* Mn2ZnAl [P4/mmm], -1.6% uniaxial strain along [001]: PBE density of states within about 0.2 eV of the Fermi energy 0.686 states/eV per atom, mean magnitude of the group velocity on the Fermi surface 3.613 10⁵ m/s, near-E$_{F}$ spin polarization -49.21 %, maximum site-projected spin moment 2.537 μB
* WHfO$_{4}$ [P4/mmm, tetragonal], under biaxial strain of +3% in the (110) plane, other dimensions fixed: PBEsol avg. NN distance r$_{NN}$ 2.168 Å, minimum distance from W to its nearest neighbors 2.159 Å, distance from tungsten to the furthest atom in its first coordination sphere 2.159 Å
* K2NiF4-type SnSr$_{2}$O$_{4}$ [I4/mmm, tetragonal], -2.4% isotropic strain within the (100) plane: SevenNet-0 (machine-learned potential) (remark: without LO-TO splitting) highest optical phonon frequency at Γ 733 cm⁻¹
* W4Se7Te [P3m1], +1.5% biaxial strain in the (0001) plane: PBE0@PBE calculated electronic band gap 1.71 eV
* Ni3AgAl4 [Cmmm], +0.75% biaxial strain in the (001) plane: PBE density of states within about 0.2 eV of the Fermi energy 0.324 states/eV per atom
* Pb$_{3}$P$_{2}$As$_{4}$Cl$_{4}$ [P3m1, trigonal]: r²SCAN+rVV10 density of states within about 0.4 eV of the Fermi energy 0.167 states/eV per atom
* Pt$_{3}$ZrSi$_{3}$Ge [Pm, monoclinic]: PBE V/N 16.4 Å^3/atom
* Ni$_{9}$CoFeMn [Amm2, orthorhombic]: WC (remark: doubtful: it includes the strain energy of another functional's geometry) enthalpy of formation -0.06 eV per atom
* Sb$_{2}$Se$_{2}$Te, 2D form, isotropic in-plane strain of +4.5%: SCAN (remark: doubtful) VBM depth below vacuum 5.47 eV
* ordered CdSe$_{0.5}$S$_{0.5}$ [P$\bar{4}$m2, tetragonal], uniaxially strained by +2% along [100], zero transverse strain: CHGNet 0.3.0+D3(BJ) (machine-learned potential) (remark: without LO-TO splitting) highest optical phonon frequency at Γ 212 cm⁻¹
* SnZrPb$_{2}$O$_{6}$ [P4/mmm, tetragonal]: PBEsol CBM effective mass 0.28 m_e
* Li$_{4}$Ag$_{3}$NaS$_{4}$ [P$\bar{4}$3m, cubic]: MACE-MPA-0 (machine-learned potential) enthalpy of formation -0.79 eV per atom